* MgO, gallium-vacancy pair (Ga_Mg–Vac_Mg), charge +2, spin 3/2, about C2v symmetry, nucleus: O with 5 Mg at 2.09 to 2.20 Å, 2.97 Å from the atom with the most spin, mean of 2 alike: DFT-HSE06 isotropic ¹⁷O hyperfine coupling a -14.3 MHz, axial ¹⁷O hyperfine coupling b (A∥ = a + 2b) -26.0 MHz, quadrupole coupling eQVzz/h of ¹⁷O -9.44 MHz, field-gradient asymmetry η 0.06, net spin on the atom (in its Voronoi cell) 0.534 electrons, net s spin on the atom (in its PAW sphere) 0.009 electrons
* bixbyite In2O3 in Ia-3, fluorine-zinc pair (F_O–Zn_In), charge +1, spin 1/2, on the In site with 6 O at a mean 2.19 Å, about C1 symmetry, nucleus: O with 1 Zn at 2.05 Å and 3 In at 2.24 to 2.39 Å, 2.57 Å from the atom with the most spin: DD-PBE0 on HSE06 geometries isotropic ¹⁷O hyperfine coupling a -43.6 MHz, axial ¹⁷O hyperfine coupling b (A∥ = a + 2b) -65.9 MHz, quadrupole coupling eQVzz/h of ¹⁷O -7.62 MHz, net spin on the atom (in its Voronoi cell) 0.415 electrons